Simulation summary

optB86b-vdW predicts that a sheet of TaHfSe₂Te₂ (Cm, monoclinic) (3L) has a density of states within about 0.2 eV of the Fermi level of 0.487 states/eV per atom. PBEsol predicts that Zn3Al2S5Se (R3) has a theoretical widest gap near the Fermi level of 2.317 eV and a theoretical gap between filled and empty levels of 2.317 eV. r²SCAN+D3(BJ)-ATM gives ordered GaSe₀.₅S₀.₅ (Cm, monoclinic) an energy of mixing from GaSe and GaS in the R3m structure of 4.916 meV/atom. r²SCAN+rVV10 gives substitutional Ga on the Zn site in AlZn₂AgS₄ (I4̄2m, tetragonal) (on 1 of 8 sublattice sites) a substitution energy of 1.72 eV.